Q: What does r2SCAN+U shifted to the HSE06 gap give for CaCoO₅As (P2₁2₁2₁, #19)?
A: The photon energy hν at the 1 per micron onset of direct absorption is 3.14 eV, the theoretical absorption onset energy minus bandgap is 0.01 eV, the photon energy hν at the 10 per micron onset of direct absorption is 3.20 eV, the 589 nm absorption coefficient due to k-conserving transitions is 0.00 per μm and the ideal solar cell efficiency for a 0.5 μm thick absorber with direct absorption only is 3.0 %.

Task: estimate the r2SCAN shifted to the HSE06 gap result for PuCaRa₂O₆ (C2/m, #12).
Answer: photon energy hν at the 1 per micron onset of direct absorption 2.96 eV, theoretical absorption onset energy minus bandgap 0.15 eV, photon energy hν at the 10 per micron onset of direct absorption 4.27 eV, 589 nm absorption coefficient due to k-conserving transitions 0.00 per μm and ideal solar cell efficiency for a 0.5 μm thick absorber with direct absorption only 2.7 %

Task: estimate the r2SCAN+U shifted to the HSE06 gap result for SrFeC₂O₆ (P-1, #2).
Answer: photon energy hν at the 1 per micron onset of direct absorption 4.23 eV, theoretical absorption onset energy minus bandgap 0.28 eV and photon energy hν at the 10 per micron onset of direct absorption 6.31 eV

Q: What does r2SCAN+U shifted to the HSE06 gap give for CeNa₃I₆ (C2, #5)?
A: The photon energy hν at the 1 per micron onset of direct absorption is 4.99 eV, the theoretical absorption onset energy minus bandgap is 0.69 eV, the photon energy hν at the 10 per micron onset of direct absorption is 5.97 eV, the 589 nm absorption coefficient due to k-conserving transitions is 0.00 per μm and the ideal solar cell efficiency for a 0.5 μm thick absorber with direct absorption only is 0.0 %.